Computed values

a mean-field microkinetic model on r2SCAN+rVV10//rev-vdW-DF2 (worse than guessing on published processes) run on thermal ALD of TaN on N-terminated ε-TaN(10-11) from Ta(N(CH3)2)5, then NH3, then H2, doses: 10 Pa for 2 s then 100 Pa for 10 s then 100 Pa for 10 s, with 5 s purges (remark: this model missed its lab check; the model lacks some of a nitride's states, so a lack of growth may be false; the model has no sink for the precursor's carbon, so any that stays limits growth; no growth of TaN; that may be false, as this functional puts deposition too far uphill; the amount may depend on the film's assumed reach) finished: net N atom uptake per ALD cycle at 400 °C = 0.024 atoms/nm², net Ta atom uptake per ALD cycle at 400 °C = 0.023 atoms/nm²